Simulation summary

Q: What does r2SCAN ΔSCF give for the (Se_{S}–H_{i}) defect complex in 2H-molybdenum disulfide (space group P6_3/mmc) (2H polytype, at the measured lattice, charge +1, atom: Mo with 5 S at 2.37 to 2.40 Å and 1 Se at 2.53 Å, 2.5 Å from the defect) (remark: such values missed their lab check, which had only other elements)?
A: The Mo 3d core-level shift relative to the perfect crystal is 0.37 eV, the initial-state contribution to the Mo 3d core-level shift relative to the perfect crystal is 0.39 eV and the screening contribution to the Mo 3d binding-energy shift with respect to the pristine crystal is -0.02 eV.